Q: What does r2SCAN+rVV10 give for the reaction SiH4(g) + H* → SiH3* + H2(g) (exchange with a surface group; the molecule's Si atom gives one of its own H atoms to the leaving group, and takes the surface's) at a surface Si atom on strained Si(001)-2x1:H (−1.5% in-plane, negative for compression) (slab model with a 2.29 nm² lateral cell) (remark: not checked against measurements)?
A: The activation barrier (from the adsorbed state) is 2.39 eV, the transition-state energy (relative to the separated reactants) is 2.21 eV, the reverse barrier (from the adsorbed products) is 2.40 eV and the overall barrier (largest rise from any state to a later one, desorption included) is 2.39 eV.

Q: What does ωB97M-V//r2SCAN+rVV10 give for the reaction Ru(PhEt)(Et-chd·H)* + H2 → RuH(PhEt)* + Et-chd·H2 on amorphous SiO2 with 4.1 OH per nm², carrying the product of O-H* + Ru(PhEt)(Et-chd) → O-Ru(PhEt)(Et-chd·H)* (1.45 nm² cell) (remark: not checked against measurements; a higher saddle may lie on the way; a lower path may exist; one patch of a glass that a learned potential made; the precursor's own reaction is doubtful; the slab has a lower form)?
A: The activation barrier (from the adsorbed state) is 0.67 eV and the transition-state energy (relative to the separated reactants) is 0.58 eV.